LDA predicts that ordered ZnSe<sub>0.75</sub>S<sub>0.25</sub> [Cm] has an excess enthalpy over a mechanical mixture of P63mc ZnSe and P63mc ZnS of 8.578 meV/atom.